First-principles data

Formula; Space group; System; Theory; Remark; Result
GeSi3C; R-3m; (11-20) surface, 5.4 Å film; DFT (LDA); doubtful: it includes the strain energy of another functional's geometry; specific surface energy 1.14 J m-2
KHSe₃; P-1; (0 0 1)-oriented surface, film 6.3 angstroms in thickness; DFT-r2SCAN; -; electron affinity 3.56 eV
Sc₂BiSbTe₆; Pm; 2D sheet, 1L; rVV10; doubtful; IP 4.83 eV
ordered LaRuIrAs₁.₅P₀.₅; C2; -; MACE-MPA-0 (machine-learned potential); doubtful: it relaxed to a cell whose proportions differ from the given one's by over 8%; "frequency of the highest optical mode at Γ in the computed cell 336.3 cm⁻¹; E_mix (ref. LaRuIrAs₂ and LaRuIrP₂, both I-4m2) -16.21 meV/atom"
CaMg₂Cu₂; C2/m; neutral Mg_Cu, 45-atom simulation cell, with respect to the elemental phases; DFT-r2SCAN; -; formation energy 0.76 eV
Ga₅AlAs₂Sb₄; Pmm2; neutral Vac_Ga (site 3 of 5), 24-atom simulation cell, with respect to the elemental phases; SevenNet-0 (machine-learned potential); -; formation energy 1.82 eV
K₅RbBr₆; Cm; -; DFT-PBEsol; -; B_0 15 GPa
Fe2P-type palladium silicide; -; Re_Si (site 2 of 2), 16.7% Re doping; rev-vdW-DF2; -; density of states N(E) averaged over approximately E_F ± 0.4 eV 0.414 states/eV per atom